Calculations on CuAl2-type iron digermanide (-0.75% [001] uniaxial strain) with r²SCAN yield a reflectance at 589 nm of 54.00 %, an index of refraction at 589 nm of 3.888, an extinction coefficient k at 589 nm of 3.149, an index of refraction at 193 nm of 1.306 and an extinction coefficient k at 193 nm of 3.026.
With mBEEF, we obtain for Sn2TiS3Te3 (P3m1) (remark: doubtful: it includes the strain energy of another functional's geometry) an E_form of -0.47 eV atom⁻¹.
Calculations on Cd2Ga2Sn3 (P-1) (P-1 order with 50% unlike pairs) with HSE12 yield a calculated electronic band gap of 0.00 eV.
With GGA-PBEsol, we obtain for AlErH6 (R-3m) a largest single-site spin moment (m_max) of 2.710 μB.
With v2-sregTM, we obtain for IrPdTi6 (Pm-3) a near-Fermi-level density of states (DOS, window half-width ≈ 0.2 eV) of 1.407 states/eV per atom.
Calculations on Al3Ga2P8Sc3 (Cmm2) (+0.8% (001) biaxial strain) with LDA yield a calculated smallest valence-to-conduction band gap at the same k-point of 0.773 eV.
Calculations on SrPb2Te3 (P-3m1) with r2SCAN+rVV10 yield a hole effective mass mh* harmonically averaged over directions of 0.251 m_0.
Calculations on AgFe8 (I4/mmm) (without spin polarization) with r²SCAN yield an atomic volume of 10.8 Å3/atom.